Computed values

GGA-PBEsol run on SnGeSe4 (Cmmm) (remark: without LO-TO splitting) finished: maximum zone-center phonon frequency (no LO-TO splitting) = 206 1/cm
BLYP run on monoclinic YScSi2O7 (C2/m, No. 12) finished: theoretical lowest direct bandgap = 4.555 eV
SCAN run on trigonal Sc4Mn7Al (P-3m1, No. 164), -2% uniaxial deformation along [11-20] finished: density of states N(E) averaged over approximately EF ± 0.4 eV = 1.016 states/eV per atom
LAK run on IrNi2Si6 (Immm) (remark: doubtful: it includes the strain energy of another functional's geometry) finished: E_form = -0.32 eV/atom
DFT-LDA run on AsB3O6 (C2), +2% uniaxial strain along [001] finished: hole effective mass mh* harmonically averaged over directions = 3.107 m_0, elastic strain energy = 1.832 meV per atom, axial stress under uniaxial loading (tensile positive) = 3.374 GPa
rVV10 run on NiBr2 (P-3m1), at 3 GPa finished: magnetic moment per atom = 0.67 μB/atom
GGA-PBEsol run on Ba2LaCu3O7 (Pmmm), +2% uniaxial strain along [001] finished: elastic strain energy = 1.956 meV per atom
DFT-LDA run on triclinic CaCuV4O12 (P-1, No. 2), (001) in-plane biaxial strain of +1.5%, no out-of-plane cell relaxation finished: maximum spin magnetic moment on a single atom = 0.000 μ_B
GGA-PBEsol run on rhombohedral BiTiO3 (R3m, No. 160) finished: V/N = 12.3 A^3/atom
r2SCAN meta-GGA run on Cu (Fm-3m) finished: density of states at the Fermi level = 0.288 states/eV per atom, average vF = 11.42 10⁵ m/s, VRH shear modulus G = 57.46 GPa, VRH Young's modulus = 154.2 GPa, second-order elastic constant C11 = 200.8 GPa, second-order elastic constant C12 = 143.6 GPa; vs observed: shear modulus 48 GPa (bulk), Young's modulus 117 GPa (bulk material), C11 166.1 GPa (single crystal), C12 121 GPa (fcc, single crystal)
DFT-LDA run on SnSe, isolated sheet finished: ionization energy = 4.41 eV
r2SCAN+D3(BJ) run on AlB3N2P2 (P3m1) finished: V/N = 10.8 A^3/atom
r2SCAN meta-GGA run on tetragonal FeMn2CSn (P4/mmm, No. 123), under 8 GPa finished: magnetic moment per atom = 1.58 μB/atom
GGA-PBEsol run on orthorhombic LaAlPAs (Pmm2, No. 25) (remark: doubtful: the gap is so narrow that the bands may be inverted) finished: hole effective mass mh* harmonically averaged over directions = 0.844 m_0
GGA-PBEsol run on orthorhombic FeSb2 (Pnnm, No. 58), (010) in-plane biaxial strain of -2.25%, no out-of-plane cell relaxation (remark: doubtful) finished: density of states N(E) averaged over approximately EF ± 0.2 eV = 0.347 states/eV per atom
GGA-PBE run on chalcopyrite CdSiAs2 (I-42d, No. 122), +3% biaxial strain parallel to (001) finished: V/N = 25.3 A^3/atom
GGA-PBE run on rhombohedral ordered In0.75Al0.25N (R3m, No. 160), (0001) in-plane biaxial strain of +1.6%, no out-of-plane cell relaxation finished: elastic strain energy = 6.866 meV per atom, average in-plane stress (tensile positive) = 4.707 GPa
DFT-LDA run on tetragonal Zr4IrCu3 (P4/mmm, No. 123) finished: density of states N(E) averaged over approximately EF ± 0.2 eV = 0.965 states/eV per atom
PBE+D3(BJ) run on melonite (NiTe2), +0.75% biaxial strain parallel to (10-10) finished: density of states N(E) averaged over approximately EF ± 0.2 eV = 0.541 states/eV per atom, average vF = 6.093 10⁵ m/s, elastic strain energy = 0.815 meV per atom, average in-plane stress (tensile positive) = 0.865 GPa
GGA-PBE run on orthorhombic ordered In0.5Al0.5As0.25Sb0.75 (Pmm2, No. 25) finished: E_form = -0.17 eV/atom
GGA-PBEsol run on monoclinic HfWO5 (Pm, No. 6) finished: a-axis length = 3.878 Å, b-axis lattice constant = 3.792 Å, unit cell dimension c = 6.546 Å, mass per unit volume = 7.717 g/cm^3, mean nearest-neighbor separation = 1.894 Å, β (conventional cell) = 98.63 deg
HSE06@PBE run on monoclinic Na3HF2 (C2/m, No. 12), +1.6% [100] uniaxial strain, lateral dimensions fixed finished: theoretical energy band gap = 5.29 eV
PBE0@PBE run on antifluorite Na2S (Fm-3m, No. 225), -0.5% biaxial strain parallel to (001) finished: theoretical energy band gap = 4.11 eV
r2SCAN meta-GGA run on hexagonal MoVS2Se2 (P-6m2, No. 187) finished: magnetic moment per atom = 0.15 μB/atom
HSE03 run on GeBiSb3S7 (P3m1) finished: theoretical energy band gap = 0.78 eV
GGA-PBE run on Sb (P63/mmc) (remark: doubtful: it includes the strain energy of another functional's geometry) finished: energy difference ΔE with respect to the Pm-3m phase = 248.7 meV per atom
PBE+D3(BJ) run on trigonal Sn3S5Se (P3m1, No. 156) finished: a-axis length = 3.696 Å, unit cell dimension c = 17.51 Å, mass per unit volume = 4.773 g/cm^3, mean nearest-neighbor separation = 2.602 Å, d_min(S–first shell) = 2.589 Å, maximum first-shell bond length around sulfur = 2.595 Å
vdW-DF run on tetragonal MgGeSi2N4 (I-4, No. 82) finished: V/N = 12.1 A^3/atom
GGA-PBEsol run on MgZnSiO4 (Imma), +1.2% uniaxial strain along [001] finished: a-axis length = 5.686 Å, b-axis lattice constant = 5.761 Å, unit cell dimension c = 8.210 Å, mass per unit volume = 4.489 g/cm^3, mean nearest-neighbor separation = 1.787 Å, d_min(O–first shell) = 1.669 Å
r2SCAN meta-GGA run on tetragonal Ba2YCu3O8 (P4/mmm, No. 123), +0.75% biaxial strain parallel to (100) finished: theoretical energy band gap = 0.00 eV
DFT-LDA run on monoclinic Pb2SnO3 (P2_1/m, No. 11), -3.6% uniaxial deformation along [100] finished: V/N = 18.1 A^3/atom
GGA-PBE run on orthorhombic ordered Zr0.5Hf0.5GeS4 (Immm, No. 71) finished: V/N = 21.6 A^3/atom